Computed values

unfunctionalized MgO(100), ordered monolayer of the carboxylic acid C11H5F17O2 (R-COOH → RCOO* + H*, R = 1H,1H,2H,2H-perfluorodecyl, H* on a surface anion), 1-molecule cell, 2.84 molecules/nm² | rev-vdW-DF2 (remark: this kind of calculation missed its lab check) | adlayer thickness from the outermost atom of the uncoated surface to that of the adsorbates, disregarding hydrogen 12.7 Å
bare (010) facet of the β polymorph of Ga$_{2}$O$_{3}$, ordered monolayer of the carboxylic acid C7H6O2 (R-COOH → RCOO* + H*, R = phenyl, H* on a surface anion), 3-molecule cell, 4.37 molecules/nm² | rev-vdW-DF2 (remark: this kind of calculation missed its lab check) | adlayer thickness from the outermost atom of the uncoated surface to that of the adsorbates, disregarding hydrogen 6.1 Å
bare RuAl(110), ordered monolayer of the phosphonic acid C6H2F5O3P (R-PO(OH)2 → RPO3H* + ½ H2, R = pentafluorophenyl), 2.66 molecules per nm², 1 per cell | rev-vdW-DF2 (remark: this kind of calculation missed its lab check; r2SCAN+rVV10's magnetism here may be an artefact) | adlayer thickness from the outermost atom of the uncoated surface to that of the adsorbates, disregarding hydrogen 8.5 Å
unfunctionalized NiAl(110), ordered monolayer of the amine C6H7N (R-NH2 → RNH2*, R = phenyl), 2-molecule cell, 3.46 molecules/nm² | rev-vdW-DF2 (remark: this kind of calculation missed its lab check) | adlayer thickness from the outermost atom of the uncoated surface to that of the adsorbates, disregarding hydrogen 5.3 Å
bare Cu(110), ordered monolayer of the thiol C6H6S (R-SH → RS* + ½ H2, R = phenyl), 3.72 molecules per nm², 1 per cell | rev-vdW-DF2 (remark: this kind of calculation missed its lab check; without the metal adatoms that real thiolates bind) | adlayer thickness from the outermost atom of the uncoated surface to that of the adsorbates, disregarding hydrogen 4.7 Å
bare hexagonal La2O3(0001), ordered monolayer of the carboxylic acid C7H6O2 (R-COOH → RCOO* + H*, R = phenyl, H* on a surface anion), 4.99 molecules per nm², 2 per cell | rev-vdW-DF2 (remark: this kind of calculation missed its lab check; includes a rearrangement of the surface) | adlayer thickness from the outermost atom of the uncoated surface to that of the adsorbates, disregarding hydrogen 6.1 Å
pristine (110) facet of Mo, ordered monolayer of the sulfonic acid C6H6O3S (R-SO3H → RSO3* + ½ H2, R = phenyl), 1-molecule cell, 3.58 molecules/nm² | rev-vdW-DF2 (remark: this kind of calculation missed its lab check) | adlayer thickness from the outermost atom of the uncoated surface to that of the adsorbates, disregarding hydrogen 7.2 Å
pristine (111) facet of Ag, ordered monolayer of the phosphonic acid C2H7O3P (R-PO(OH)2 → RPO3H* + ½ H2, R = ethyl), 1-molecule cell, 3.47 molecules/nm² | rev-vdW-DF2 (remark: this kind of calculation missed its lab check) | adlayer thickness from the outermost atom of the uncoated surface to that of the adsorbates, disregarding hydrogen 4.4 Å
unpassivated (110) face of rutile-structured GeO$_{2}$, ordered monolayer of the amine C12H27N (R-NH2 → RNH2*, R = dodecyl), 3-molecule cell, 4.2 molecules/nm² | rev-vdW-DF2 (remark: this kind of calculation missed its lab check; sensitive to the slab's thickness; not every molecule is bonded to the surface) | adlayer thickness from the outermost atom of the uncoated surface to that of the adsorbates, disregarding hydrogen 12.7 Å
unfunctionalized GaN(10$\bar{1}$0), ordered monolayer of the thiol C7H8S (R-SH → RS* + H*, R = benzyl, H* on a surface anion), 2-molecule cell, 2.43 molecules/nm² | rev-vdW-DF2 (remark: this kind of calculation missed its lab check) | adlayer thickness from the outermost atom of the uncoated surface to that of the adsorbates, disregarding hydrogen 4.7 Å
pristine (111) facet of Al, ordered monolayer of the carboxylic acid C11H5F17O2 (R-COOH → RCOO* + ½ H2, R = 1H,1H,2H,2H-perfluorodecyl), 1-molecule cell, 3.63 molecules/nm² | rev-vdW-DF2 (remark: this kind of calculation missed its lab check) | adlayer thickness from the outermost atom of the uncoated surface to that of the adsorbates, disregarding hydrogen 14.9 Å
bare CoSi2(111), ending in a Si-Co-Si trilayer, ordered monolayer of the amine C8H19N (R-NH2 → RNH2*, R = octyl), 2-molecule cell, 4.1 molecules/nm² | rev-vdW-DF2 (remark: this kind of calculation missed its lab check; not every molecule is bonded to the surface) | adlayer thickness from the outermost atom of the uncoated surface to that of the adsorbates, disregarding hydrogen 9.9 Å
pristine (111) facet of Rh, ordered monolayer of the sulfonic acid C8H18O3S (R-SO3H → RSO3* + ½ H2, R = octyl), 1-molecule cell, 3.22 molecules/nm² | rev-vdW-DF2 (remark: this kind of calculation missed its lab check) | adlayer thickness from the outermost atom of the uncoated surface to that of the adsorbates, disregarding hydrogen 9.6 Å
bare Ti(0001), ordered monolayer of the amine C12H27N (R-NH2 → RNH2*, R = dodecyl), 3.85 molecules per nm², 2 per cell | rev-vdW-DF2 (remark: this kind of calculation missed its lab check; r2SCAN+rVV10's magnetism here may be an artefact; without spin, though the layer may be magnetic) | adlayer thickness from the outermost atom of the uncoated surface to that of the adsorbates, disregarding hydrogen 12.6 Å
pristine (110) facet of Ta, ordered monolayer of the thiol C12H10S (R-SH → RS* + ½ H2, R = biphenyl-4-yl), 2-molecule cell, 5.21 molecules/nm² | rev-vdW-DF2 (remark: this kind of calculation missed its lab check) | adlayer thickness from the outermost atom of the uncoated surface to that of the adsorbates, disregarding hydrogen 10.4 Å
clean wz-ZnO(10$\bar{1}$0) surface, ordered monolayer of the carboxylic acid C9H18O2 (R-COOH → RCOO* + H*, R = octyl, H* on a surface anion), 1-molecule cell, 2.98 molecules/nm² | rev-vdW-DF2 (remark: this kind of calculation missed its lab check) | adlayer thickness from the outermost atom of the uncoated surface to that of the adsorbates, disregarding hydrogen 7.8 Å
unfunctionalized TiN(100), ordered monolayer of C6H6O (R-OH → RO* + ½ H2, R = phenyl), 1-molecule cell, 3.74 molecules/nm² | rev-vdW-DF2 (remark: this kind of calculation missed its lab check) | adlayer thickness from the outermost atom of the uncoated surface to that of the adsorbates, disregarding hydrogen 4.9 Å
(001) face of bare monoclinic ZrO$_{2}$, ordered monolayer of the thiol C8H18S (R-SH → RS* + H*, R = octyl, H* on a surface anion), 1-molecule cell, 3.73 molecules/nm² | rev-vdW-DF2 (remark: this kind of calculation missed its lab check) | adlayer thickness from the outermost atom of the uncoated surface to that of the adsorbates, disregarding hydrogen 7.9 Å
bare anatase TiO2(101), ordered monolayer of the thiol C11H25NS (R-SH → RS* + H*, R = 11-aminoundecyl, H* on a surface anion), 2.58 molecules per nm², 1 per cell | rev-vdW-DF2 (remark: this kind of calculation missed its lab check; protons moved, so the layer isn't quite the equation's product) | adlayer thickness from the outermost atom of the uncoated surface to that of the adsorbates, disregarding hydrogen 8.5 Å
Si(111), with one OH on each top Si atom, ordered monolayer of the silanetriol C18H40O3Si (O-H* + R-Si(OH)3 → O-Si(OH)2R* + H2O, R = octadecyl), 2-molecule cell, 3.91 molecules/nm² | rev-vdW-DF2 (remark: this kind of calculation missed its lab check; the silanes aren't cross-linked) | adlayer thickness from the outermost atom of the uncoated surface to that of the adsorbates, disregarding hydrogen 18.1 Å
bare Ni(111), ordered monolayer of the sulfonic acid C12H26O3S (R-SO3H → RSO3* + ½ H2, R = dodecyl), 3.21 molecules per nm², 1 per cell | rev-vdW-DF2 (remark: this kind of calculation missed its lab check) | adlayer thickness from the outermost atom of the uncoated surface to that of the adsorbates, disregarding hydrogen 11.5 Å
pristine (111) facet of Ir, ordered monolayer of the phosphonic acid C6H7O3P (R-PO(OH)2 → RPO3H* + ½ H2, R = phenyl), 2-molecule cell, 3.93 molecules/nm² | rev-vdW-DF2 (remark: this kind of calculation missed its lab check) | adlayer thickness from the outermost atom of the uncoated surface to that of the adsorbates, disregarding hydrogen 6.9 Å
bare tetragonal SrTiO3(001), TiO2-ended, ordered monolayer of the thiol C10H5F17S (R-SH → RS* + H*, R = 1H,1H,2H,2H-perfluorodecyl, H* on a surface anion), 1.65 molecules per nm², 1 per cell | rev-vdW-DF2 (remark: this kind of calculation missed its lab check) | adlayer thickness from the outermost atom of the uncoated surface to that of the adsorbates, disregarding hydrogen 8.9 Å